First-principles data

the gas-phase dissociative ionization e⁻ + BrF → Br + F⁺ + 2 e⁻ was studied in B2GP-PLYP-D3(BJ)//ωB97X-D3(BJ) (remark: not checked against measurements), where its thermochemical threshold energy at 0 K equals 19.76 eV.